When an O atom (bonded to 2 In, 1 Ga and 1 Zn; 3.61 Å from the defect) at interstitial H (charge -1; as a hydroxyl; nearest metals Ga at 2.4 Å, Ga at 2.5 Å, Zn at 2.5 Å, Ga at 2.8 Å and In at 2.8 Å) in melt-quenched amorphous InGaZnO₄ (quench rate 3 K/ps) is calculated with r²SCAN (remark: such values missed their lab check; a learned potential made the glass; the structure isn't a minimum in HSE06; metals trap two of the electrons, and in HSE06 such forms are almost never as stable as charge +1; includes a lasting rearrangement of the glass), the C_Q (e²qQ/h) of ¹⁷O is -1.70 MHz and the electric field gradient asymmetry parameter is 0.75.